First-principles data

We ran r2SCAN+U on Sr₂FeRhO₆ in R-3, no. 148 and found that its reflectance (450 nm) is 19 %, its reflectance (550 nm) is 19 %, its reflectance (633 nm) is 21 % and its reflectance (650 nm) is 22 %.
When LaZn₄Ga₂ in Cmmm, no. 65 is calculated with DFT-r2SCAN, the reflectance (450 nm) is 63 %, the reflectance (550 nm) is 61 %, the reflectance (633 nm) is 63 % and the reflectance (650 nm) is 62 %.